DFT results

Crystal  Symmetry  System  Method  Remark  Result
ordered CuI$_{0.75}$Cl$_{0.25}$  P$\bar{4}$3m  -  SCAN  doubtful: it includes the strain energy of another functional's geometry  CuI–CuCl mixing energy (F$\bar{4}$3m endmembers as reference) 20.87 meV per atom
InGa3SbP3  R3m  -  PBEsol+D3(BJ)-ATM  -  isotropic shear modulus μ (Hill approximation) 39.16 GPa; Hill Young's modulus E$_{H}$ 99.87 GPa; highest zone-center phonon frequency of the computed cell 340.3 cm⁻¹; In$_{4}$SbP$_{3}$–Ga$_{4}$SbP$_{3}$ mixing energy (P$\bar{4}$3m endmembers as reference) 16.97 meV per atom; Poisson's ratio (Voigt–Reuss–Hill average) 0.275; hardness (Vickers, empirical estimate) 5.912 GPa
TiVCN(110) slab  P4/mmm  film 10.4 angstroms in thickness  r2SCAN meta-GGA  -  mean nearest-neighbor separation 2.029 Å; geometric slab thickness excluding atomic radii 8.600 Å; minimum distance between any two atoms 1.919 Å
Zn6P3BrCl2  P31m  -  PBE+D3(BJ)  doubtful: the cell and its end members may not have kept one structure  Zn$_{2}$PBr–Zn$_{2}$PCl mixing energy (P3m1 endmembers as reference) -0.255 meV per atom